{"formula": "HfNiP", "sg": "P63/mmc, no. 194", "xc": "DFT-r2SCAN", "B0 [GPa]": 196}
{"formula": "Th2Ta2Fe15", "sg": "R-3m, no. 166", "xc": "DFT-r2SCAN", "density ρ [g/cm³]": 9.92, "energy above the lowest-energy combination of other phases [meV/atom]": 50, "cohesion energy [eV/atom]": 5.12, "total DOS at the Fermi energy [per eV per atom]": 0.79}
{"formula": "Ti4NH3", "sg": "Pm-3m, no. 221", "xc": "DFT-PBE", "density ρ [g/cm³]": 4.67, "energy above the lowest-energy combination of other phases [meV/atom]": 46, "cohesion energy [eV/atom]": 4.88, "total DOS at the Fermi energy [per eV per atom]": 0.86}
{"formula": "Cs3AgTe", "sg": "Cmc21", "xc": "DFT-PBE", "ΔEf [eV/atom]": -0.54}